Simulation summary

Calculations on AgIr$_2$Ru (#156) with LDA (remark: doubtful: it includes the strain energy of another functional's geometry) yield a heat of formation of 0.24 eV atom⁻¹.

Calculations on Pb$_2$Zn$_2$CaBa (#164) with PET-OMAD-S (machine-learned potential) yield a lowest zone-center optical phonon frequency (negative if imaginary) of 49.60 1/cm.

Calculations on ZrTiPd (P4/mmm) with optB86b-vdW yield a DOS near E$_F$ (about ±0.2 eV) of 0.758 states/eV per atom.

With rVV10, we obtain for Sb$_4$Se$_3$ (#62) (under 1 GPa) a volume per atom of 31.0 A^3/atom.